B1 MgO, Na at the Mg position adjacent to B at the Mg position, charge -1, spin 1/2, about Cs symmetry, nucleus: Na with 6 O at 2.17 to 2.23 Å and 1 B at 2.56 Å, part of the defect, 2.56 Å from the atom with the most spin; HSE (remark: the isotropic part lacks core polarization); isotropic ²³Na hyperfine coupling a 9.47 MHz; axial ²³Na hyperfine coupling b (A∥ = a + 2b) 0.57 MHz
diamond cubic Si, Na in an interstitial position adjacent to Zn on a lattice site, charge 0, spin 1/2, about Cs symmetry, nucleus: Na with 1 Zn at 2.50 Å and 9 Si at 2.54 to 2.83 Å, part of the defect, 2.77 Å from the atom with the most spin; PBEsol on HSE06 geometries (remark: probably depends on the cell's size; the isotropic part lacks core polarization); isotropic ²³Na hyperfine coupling a -0.12 MHz; axial ²³Na hyperfine coupling b (A∥ = a + 2b) 1.29 MHz